DFT results

Task: estimate the Boltzmann equation in r²SCAN result for Na4Al3Si3O12Cl (space group P-43n).
Answer: relative coherence contribution to the lattice thermal conductivity at room temperature (BTE, r2SCAN) 13 %, average lattice thermal conductivity at room temperature (r2SCAN) 4.64 W/(m·K), anisotropy factor κ_lat(max)/κ_lat(min) at room temperature from the BTE with the r2SCAN meta-GGA 1.00, minimum over directions of the lattice thermal conductivity κl at room temperature from r2SCAN Boltzmann transport 4.64 W/(m·K) and average phonon linewidth-to-frequency ratio at room temperature from the Boltzmann transport equation with r2SCAN 2.4 %
As measured, Na4Al3Si3O12Cl (P-43n) has a thermal conductivity of 2.51 W/(m K) (sodalite, 298 K).

Q: What does r²SCAN, from the optical spectrum give for tetragonal BaCdPb3 (space group No. 107)?
A: The intraband plasma frequency is 4.79 eV.

Q: What does r²SCAN+rVV10 give for Li2RhPt (space group P-6m2)?
A: The heat of formation is -0.36 eV atom⁻¹.

Task: estimate the r²SCAN with the coupling to phonons result for rhombohedral CaTi3N4 (space group No. 166).
Answer: Sommerfeld constant γ from r2SCAN 6.97 mJ/(mol K²)

Q: What does GGA-PBEsol give for cubic Laves phase ThMg2?
A: The logarithmic average phonon frequency ω_log is 7.0 meV, the defect-free London length λL is 67 nm, the superconducting coherence length in the clean limit is 260 nm, the superconducting gap anisotropy on the Fermi surface is 51 % and the product λ⟨ω²⟩ of EPC constant and mean square phonon frequency is 73 meV².

Q: What does r²SCAN give for rhombohedral NaScTi2N4 (space group No. 166)?
A: The electronic contribution to the dielectric constant is 9.32, the lowest zone-center optical phonon frequency is 99 cm-1, the highest zone-centre phonon wavenumber with the longitudinal-optical (LO) correction is 704 cm-1, the lowest polar phonon frequency is 139 cm-1 and the birefringence Δn at zero frequency is 5.15.

Q: What does r²SCAN give for rhombohedral Lu3InGe4O14 (space group No. 166)?
A: The volume is 10.7 Å3/atom.

Task: estimate the r²SCAN result for Li5MgSi2 (space group P-4m2).
Answer: calculated density 1.56 g/cm^3, atomization energy per atom 2.62 eV atom⁻¹ and total DOS at the Fermi energy 0.256 per eV per atom

Q: What does r²SCAN give for CsAu3Ge (space group P4mm)?
A: The net spin moment is 0.00 μ_B/atom.

Task: estimate the HSE result for orthorhombic RbNbSe2S (space group No. 36).
Answer: calculated bandgap 0.00 eV

Q: What does r²SCAN give for rhombohedral MgTaN2 (space group No. 166)?
A: The calculated density is 9.31 g/cm^3, the E_hull (compound itself excluded from the hull) is 94 meV atom⁻¹ and the total DOS at the Fermi energy is 0.25 per eV per atom.

Q: What does r²SCAN+rVV10 give for orthorhombic RuSbP (space group No. 31)?
A: The calculated density is 7.91 g/cm^3 and the atomization energy per atom is 4.78 eV atom⁻¹.

Task: estimate the Boltzmann equation in PET-OMat (on a structure that the potential relaxed and DFT didn't) result for orthorhombic NaTi2Ni3Bi3 (space group No. 44) (temperature: 300).
Answer: average phonon thermal conductivity at room temperature from Boltzmann transport with an ML potential 4.50 W/(m·K), BTE-calculated κ_latt in the direction of easiest heat flow at room temperature (ML interatomic potential) 5.00 W/(m·K), lattice thermal conductivity along the least conductive direction at room temperature (BTE, machine-learned potential) 4.00 W/(m·K), ratio of largest to smallest principal lattice thermal conductivity at room temperature from the phonon Boltzmann equation with a machine-learnt potential 1.26, average lattice thermal conductivity without isotope scattering at room temperature from the Boltzmann transport equation with a machine-learned interatomic potential 4.60 W/(m·K) and average phonon linewidth-to-frequency ratio at room temperature from the Boltzmann transport equation with a machine-learned interatomic potential 1.1 %

Task: estimate the r²SCAN result for cubic TlPb3S4 (space group No. 221).
Answer: calculated density 7.57 g/cm^3, E_hull (compound itself excluded from the hull) 24 meV atom⁻¹, atomization energy per atom 3.35 eV atom⁻¹ and total DOS at the Fermi energy 0.22 per eV per atom

Q: What does r²SCAN give for HgZn4O5 (space group C2/c)?
A: The calculated bandgap is 1.16 eV.

Q: What does HSE give for monoclinic Na2Be(CO3)2 (space group No. 5)?
A: The calculated lowest direct bandgap is 7.35 eV.

Q: What does HSE give for monoclinic Ba2SrNbO5(OH) (space group No. 8)?
A: The calculated lowest direct bandgap is 5.05 eV.

Q: What does phonons alone in r²SCAN, at 300 K give for rhombohedral La2CF (space group No. 166)?
A: The 300 K mean free path of conduction electrons is 5.5 nm.

Q: What does r²SCAN, of the electrons alone, at long wavelengths give for trigonal Na3Sc(BO3)2 (space group No. 164)?
A: The refraction index is 1.654 and the birefringence magnitude is 0.117.

Task: estimate the r²SCAN result for orthorhombic Ba4Pb3O10 (space group No. 64).
Answer: volume 16.6 Å3/atom

Q: What does r²SCAN+U give for Li4MnOF4 (space group I4/mmm)?
A: The net spin moment is 0.00 μ_B/atom.

Task: estimate the HSE result for monoclinic TlBiO2 (space group No. 3).
Answer: volume 21.3 Å3/atom

Q: What does r²SCAN give for orthorhombic ScNbNi6 (space group No. 25)?
A: The heat of formation is -0.31 eV atom⁻¹.

Task: estimate the HSE result for KSCN (space group Pmn21).
Answer: calculated lowest direct bandgap 5.50 eV